Calculated properties

CsCoO2 (Fdd2) was studied in r²SCAN+U, where its magnetic moment per atom equals 0.00 μB per atom.

LuAl3C3 (P63/mmc) was studied in DFT (r2SCAN), where its magnetic moment per atom equals 0.00 μB per atom.

Within DFT (r2SCAN), antiperovskite Y3TlC is found to have a magnetic moment per atom of 0.00 μB per atom.

RaO (Fm-3m) was studied in DFT (r2SCAN), where its magnetic moment per atom equals 0.00 μB per atom.

Within r²SCAN+rVV10, Cs6Fe4O7Se2 (P-3m1) is found to have a magnetic moment per atom of 0.00 μB per atom.

CaMnIrO6 (P-31c) was studied in DFT (r2SCAN), where its magnetic moment per atom equals 0.00 μB per atom.

Si7P3H13 (R3m) was studied in DFT (r2SCAN), where its magnetic moment per atom equals 0.00 μB per atom.

Within DFT-PBE, LiBSe2 (I-42d) is found to have a magnetic moment per atom of 0.00 μB per atom.

aluminum fluoride oxide (Pmn21) was studied in r²SCAN+D4, where its magnetic moment per atom equals 0.00 μB per atom.

Within DFT (r2SCAN), MnVF6 (R-3) is found to have a magnetic moment per atom of 0.75 μB per atom.

Within r²SCAN+rVV10, K3Zn2F7 (I4/mmm) is found to have a magnetic moment per atom of 0.00 μB per atom.

Within r²SCAN+U+rVV10, Ni2MnIn3Cl9 (Cmmm) is found to have a magnetic moment per atom of 0.00 μB per atom.

Within DFT (r2SCAN), RbAgV2Se4 (R-3m) is found to have a magnetic moment per atom of 0.00 μB per atom.

Within DFT (r2SCAN), Sc4ZnGa (I422) is found to have a magnetic moment per atom of 0.41 μB per atom.

Ti3W2Si3 (P63/mcm) was studied in DFT-PBE, where its magnetic moment per atom equals 0.00 μB per atom.

Within DFT-PBE, Ir2NbAl (Fm-3m) is found to have a magnetic moment per atom of 0.00 μB per atom.